First-principles data

- Au₄TiMg, (010) thin film, t_film ≈ 9 Å, surface ∥ parent {001}_tet, Hg replacing the outermost Au: PBEsol work function Φ 4.5 eV
- Hf₆CN₅(010) surface (No. 65), 13.6 Å thick layer: HSE06 work function Φ 2.0 eV
- AuNb₂(100) surface (No. 129), 10.1 Å thick layer: LDA work function Φ 3.6 eV
- Ir₃VTi₂(101) surface (No. 123), 11.0 Å thick layer: r²SCAN work function Φ 3.7 eV
- Mo₆W₃Nb₂(110) surface (No. 12), 8.8 Å thick layer: PBEsol work function Φ 4.4 eV
- GaAg₂SrS₄(100) surface (No. 121), 6.7 Å thick layer: HISS work function Φ 6.9 eV
- Zn₆La₂Ge₃(10-10) surface (No. 189), 19.7 Å thick layer: r²SCAN work function Φ 3.2 eV
- AlAuNiZr(10-10) surface (No. 164), 14.7 Å thick layer: HSE06 work function Φ 3.7 eV
- In₃BiTe₆, two-dimensional crystal: PBEsol work function Φ 4.4 eV
- TiSiNbGe₃(100) surface (No. 5), 8.6 Å thick layer: r²SCAN work function Φ 4.4 eV
- VNb₅(010) surface (No. 12), 20.4 Å thick layer: HSE06 work function Φ 4.7 eV
- Ni₂TaMg(110) surface (No. 123), 6.5 Å thick layer: SG4 work function Φ 4.1 eV
- Hf4C2AsTe (P-6m2), (11-20) surface, 6.9 Å film: HSE06 work function Φ 3.9 eV
- ordered Ta₃W₀.₅Mo₀.₅(100) surface (No. 139), 11.4 Å thick layer: HISS work function Φ 5.0 eV
- Al₃Cu₂CoZrHf₂(110) surface (No. 38), 5.6 Å thick layer: r2SCAN+rVV10 work function Φ 3.9 eV
- Ni₅Cr(110) surface (No. 123), 6.9 Å thick layer: TM (remark: doubtful) work function Φ 4.9 eV
- Y2Sc2Ge2N (I4/mmm), (100) surface, 8.5 Å film: LDA work function Φ 3.3 eV
- Zn₅NiTi₂(100) surface (No. 139), 7.7 Å thick layer: PBEsol work function Φ 4.1 eV
- Mo₅V₆Ti(010) surface (No. 65), 6.5 Å thick layer: HSEsol work function Φ 5.0 eV
- CaMgY2, (110) film, about 8 Å thick (on the ordered crystal's own axes), with Na for the outermost Ca: HSE06 work function Φ 3.2 eV
- AgLa₂F₈(010) surface (No. 12), 16.9 Å thick layer: WC work function Φ 6.0 eV
- Sn₂Ag₃Au₄(100) surface (No. 12), 8.7 Å thick layer: LDA (remark: doubtful: the cells may differ in a second way, such as a distortion that only some of them made, so their differences needn't come from the stated change) work function Φ 4.5 eV
- SnNi₂Hf₂(100) surface (No. 136), 7.0 Å thick layer: HSE06 work function Φ 3.8 eV
- NiCo₆Ti₅(001) surface (No. 71), 17.8 Å thick layer: r²SCAN work function Φ 4.4 eV
- Sc₂NS(11-20) surface (No. 194), 8.3 Å thick layer: optPBE-vdW work function Φ 3.3 eV
- In₂Ti₅Sb(100) surface (No. 139), 6.2 Å thick layer: r²SCAN work function Φ 4.2 eV
- SnInCu(101) surface (No. 131), 3.6 Å thick layer: PBEsol work function Φ 4.2 eV
- Ir₃Ba₂O₈(110) surface (No. 12), 5.6 Å thick layer: r²SCAN work function Φ 3.2 eV
- RhTi₂N(11-20) surface (No. 166), 4.4 Å thick layer: r²SCAN work function Φ 3.7 eV
- Pt₅Y₄Ca(101) surface (No. 123), 13.5 Å thick layer: SOGGA work function Φ 3.6 eV
- Fe₅As(010) surface (No. 65), 17.8 Å thick layer: HSE12s (remark: doubtful) work function Φ 4.4 eV
- Y3AgAl3Ge2 (P-62m), (10-10) surface, 12.1 Å film: r²SCAN work function Φ 2.9 eV